| formula | system | method | remark | initial-state In 1s core-level binding energy shift relative to the In average in the defect-free film [eV] | In 1s binding energy shift without final-state effects, relative to the same atom in the absence of the defect [eV] |
|---|---|---|---|---|---|
| a-InGaZnO4 (cooling rate 3 K/ps) | In atom (bonded to 6 O; 2.64 Å from the defect) at interstitial H (charge -1; as a hydroxyl; nearest metals Ga at 2.4 Å, Ga at 2.4 Å, In at 2.6 Å, In at 2.7 Å and In at 2.9 Å) | DFT-r2SCAN | not checked against measurements; a learned potential made the glass; metals trap two of the electrons, and in HSE06 such forms are almost never as stable as charge +1; without the cell's charged background, about 0.2 eV higher per unit of positive charge; with the core hole its sign may differ | -0.29 | 0.20 |